PBEsol+DMFT predicts that the Hf-Mo-Cu compound Hf2MoCu (space group P4/mmm) has a theoretical band gap Eg of 0.00 eV.
B3PW91 predicts that ScAgTe2 (scandium silver telluride) (space group P3m1) has a theoretical smallest valence-to-conduction band gap at the same k-point of 2.170 eV.
r2SCAN+D3(BJ) predicts that WMoSe3Te (space group P3m1) has an average volume per atom of 21.6 Å^3/atom.
HSE06 gives the Gd-Ir-Pt compound GdIr3Pt2 (space group P6/mmm) a net magnetic moment μ of 1.14 μ_B/atom.